Computed values

Crystal, Symmetry, Functional, Result
CaH2At2, C2/m, r2SCAN+rVV10, calculated smallest direct gap 4.22 eV; calculated energy gap including spin-orbit interaction 2.86 eV; calculated direct band gap with SOC 3.31 eV
HgMnF6, R-3, HSE, calculated smallest direct gap 4.38 eV; calculated energy gap including spin-orbit interaction 4.28 eV